Simulation summary

[HSE06//r2SCAN+rVV10] a rearranged form of hydroxylated tetragonal SrTiO3(001), SrO-ended, with OH that bridge two Sr and lattice OH, after adsorbing 6.6 HCl per nm², 1.21 nm² cell (remark: a rebuilt layer, which a real surface needn't reach): ΔE_vac vs. the unmodified surface (referenced to the potential deep in the slab) = 2.12 eV
[rev-vdW-DF2//r2SCAN+rVV10] diamond(100)-(2×1), with one H on each dimer atom, after replacing 11.9 H per nm² by Br, 1.01 nm² cell (remark: a rebuilt layer, which a real surface needn't reach; r2SCAN+rVV10 missed its lab check on level shifts): ΔE_vac vs. the unmodified surface (referenced to the potential deep in the slab) = 1.94 eV
[RPBE//r2SCAN+rVV10] 4H-SiC(0001) (top Si atoms each bonded to one H) after replacing 12.2 H/nm² with Cl, 0.98 nm² cell (remark: a rebuilt layer, which a real surface needn't reach; on the hexagonally stacked one of this polytype's two terraces; r2SCAN+rVV10 missed its lab check on level shifts): ΔE_vac vs. the unmodified surface (referenced to the potential deep in the slab) = 0.58 eV